crystal	symmetry	case	experiment	theory	remark	result
Al1 As1 Ga1 N1	Pmc2$_{1}$, orthorhombic	-	-	PET-OMat-S (machine-learned potential)	-	energy difference ΔE with respect to the Pm ordered configuration -17.29 meV per atom
CaHCl (calcium hydride chloride)	P4/nmm, tetragonal	on the lattice of SrHCl	-	GW (G0W0 from LDA)	-	theoretical bandgap 5.83 eV
HfZrO4	Pmmn	-1.5% biaxial strain in the (001) plane	-	PBEsol	-	atomic volume 10.7 Å^3/atom
CsLi3S2	P-3m1	-	-	WC	-	elastic stiffness coefficient c$_{13}$ 6.27 GPa; elastic stiffness coefficient c$_{33}$ 8.56 GPa; elastic stiffness coefficient c$_{44}$ 5.74 GPa; Poisson's ratio from the Hill-averaged bulk and shear moduli 0.285; polycrystalline longitudinal sound velocity 2.728 km/s; transverse wave speed c$_{T}$ in a polycrystalline solid 1.496 km/s
ordered In$_{0.25}$Al$_{0.75}$N	P3m1, trigonal	-1.5% biaxial strain in the (0001) plane, other dimensions held	-	HSE06@PBE	-	theoretical smallest direct gap 2.571 eV
ordered Sn$_{0.1}$Ge$_{0.9}$	Imm2, orthorhombic	-	-	LDA	-	enthalpy of formation 0.02 eV atom⁻¹
2H-carborundum	-	+0.75% biaxial strain in the (0001) plane	-	PBEsol	-	strain energy per atom 1.783 meV per atom; direction-averaged in-plane stress σ$_{ip}$ (positive for tension) 4.379 GPa
Cd1 Pb4 Se3 Te2	Cm, monoclinic	-	-	PBE	-	harmonic mean of the directional hole effective masses 0.296 m0; polycrystalline shear modulus in the Voigt-Reuss-Hill approximation 13.40 GPa; Hill-averaged Young's modulus 36.38 GPa; Poisson's ratio from the Hill-averaged bulk and shear moduli 0.357; polycrystalline longitudinal sound velocity 2.789 km/s
Ag6 Bi1 Sn1	Pmm2, orthorhombic	-	-	PBEsol	-	density of states N(E) averaged over approximately E$_{F}$ ± 0.2 eV 0.261 states/eV per atom
Cd2 O4 S1	P2/c, monoclinic	-	-	SevenNet-l3i5 (machine-learned potential)	doubtful: it relaxed to a cell whose proportions differ from the given one's by over 8%	K$_{0}$ 23 GPa
Sb$_{2}$Te$_{3}$ (diantimony tritelluride)	R$\bar{3}$m, rhombohedral	-	-	PBE+D3	-	lowest zone-center optical phonon frequency (negative if imaginary) 50.78 1/cm
LaAlSe3	P63/mmc	-	-	PBEsol	-	atomic volume 27.2 Å^3/atom
calcium dicarbide-III	-	-	CaC2 (C11, I4/mmm): formation enthalpy -59.8 kJ/mol, or -0.207 eV/atom (298 K)	PBEsol	-	enthalpy of formation 0.06 eV atom⁻¹
Ge1 Ni6 Si2	P31m, trigonal	on the lattice of Pd6GeSi2	-	PBE	doubtful	density of states N(E) averaged over approximately E$_{F}$ ± 0.2 eV 0.368 states/eV per atom
Mo1 N4 Zr3	P$\bar{6}$m2, hexagonal	-	-	r2SCAN	-	density of states N(E) averaged over approximately E$_{F}$ ± 0.2 eV 0.514 states/eV per atom
WSiC2	Cm	-2.4% biaxial strain in the (001) plane, other dimensions held	-	PBE	-	density of states N(E) averaged over approximately E$_{F}$ ± 0.4 eV 0.323 states/eV per atom